Simulation summary

| Compound | Case | Functional | Remark | Result |
|---|---|---|---|---|
| neutral Ga atom interacting with a neutral Bi atom in vacuum | zero of energy at infinitely separated atoms, lowest electronic state obtained | scalar-relativistic Hartree-Fock | not checked against measurements; lacks spin-orbit coupling, which matters here | V(r = 1.1 Å) 137.7 eV; V(r = 1.2 Å) 87.97 eV; V(r = 1.3 Å) 57.17 eV; V(r = 1.4 Å) 37.70 eV; V(r = 1.5 Å) 25.14 eV; V(r = 1.6 Å) 16.90 eV |
| neutral B atom interacting with a neutral Nb atom in vacuum | zero of energy at infinitely separated atoms, lowest electronic state obtained | scalar-relativistic ωB97M-V | not checked against measurements | V(r = 0.4 Å) 856.6 eV; V(r = 0.45 Å) 619.1 eV; V(r = 0.5 Å) 458.6 eV; V(r = 0.6 Å) 266.5 eV; V(r = 0.7 Å) 160.2 eV; V(r = 0.8 Å) 95.89 eV |
| neutral C atom interacting with a neutral Ta atom in vacuum | zero of energy at infinitely separated atoms, lowest electronic state obtained | scalar-relativistic LDA | not checked against measurements | V(r = 0.5 Å) 661.1 eV; V(r = 0.6 Å) 365.8 eV; V(r = 0.7 Å) 207.2 eV |
| neutral O atom interacting with a neutral Ir atom in vacuum | zero of energy at infinitely separated atoms, lowest electronic state obtained | scalar-relativistic PBE0 | not checked against measurements; lacks spin-orbit coupling, which matters here | V(r = 1.4 Å) -1.622 eV; V(r = 1.5 Å) -3.686 eV |
| an isolated pair of neutral Sr and Rh atoms | lowest electronic state found, relative to the separate atoms | scalar-relativistic PBE0 | not checked against measurements | V(r = 2.2 Å) -1.618 eV |
| neutral Fe atom interacting with a neutral Ta atom in vacuum | zero of energy at infinitely separated atoms, lowest electronic state obtained | scalar-relativistic MP2 | not checked against measurements; lacks spin-orbit coupling, which matters here; less sure, as one determinant describes the pair poorly; far from CCSD(T), as second order isn't enough | V(r = 1.6 Å) -4.948 eV; V(r = 1.8 Å) -4.525 eV |
| an isolated pair of neutral La and Ir atoms | lowest electronic state found, relative to the separate atoms | scalar-relativistic r²SCAN | not checked against measurements | V(r = 0.9 Å) 521.8 eV; V(r = 1 Å) 318.8 eV |
| neutral Li atom interacting with a neutral Pd atom in vacuum | zero of energy at infinitely separated atoms, lowest electronic state obtained | scalar-relativistic MP2 | not checked against measurements | V(r = 0.8 Å) 62.28 eV; V(r = 0.9 Å) 37.77 eV; V(r = 1 Å) 22.75 eV; V(r = 1.1 Å) 13.62 eV; V(r = 1.2 Å) 8.133 eV; V(r = 1.3 Å) 4.840 eV |
| neutral V atom interacting with a neutral Sb atom in vacuum | zero of energy at infinitely separated atoms, lowest electronic state obtained | scalar-relativistic ωB97M-V | not checked against measurements | V(r = 0.25 Å) 11839.8 eV; V(r = 0.3 Å) 7616.2 eV; V(r = 0.35 Å) 5135.3 eV; V(r = 0.4 Å) 3599.2 eV; V(r = 0.45 Å) 2611.1 eV; V(r = 0.5 Å) 1935.3 eV |
| neutral N atom interacting with a neutral Tc atom in vacuum | zero of energy at infinitely separated atoms, lowest electronic state obtained | scalar-relativistic r²SCAN | not checked against measurements; r2SCAN's free Tc atom has a configuration that isn't the lowest in CCSD(T) | V(r = 1.3 Å) -0.928 eV; V(r = 1.4 Å) -3.666 eV |
| neutral Rb atom interacting with a neutral Xe atom in vacuum | zero of energy at infinitely separated atoms, lowest electronic state obtained | scalar-relativistic r²SCAN | not checked against measurements | V(r = 2.2 Å) 6.738 eV; V(r = 2.4 Å) 3.703 eV; V(r = 2.6 Å) 2.013 eV; V(r = 2.8 Å) 1.084 eV; V(r = 3 Å) 0.581 eV; V(r = 3.25 Å) 0.269 eV |
| neutral Ba atom interacting with a neutral Pb atom in vacuum | zero of energy at infinitely separated atoms, lowest electronic state obtained | scalar-relativistic r²SCAN | not checked against measurements | V(r = 0.4 Å) 9525.5 eV; V(r = 0.45 Å) 6707.5 eV; V(r = 0.5 Å) 4880.1 eV; V(r = 0.6 Å) 2709.4 eV; V(r = 0.7 Å) 1579.0 eV; V(r = 0.8 Å) 971.3 eV |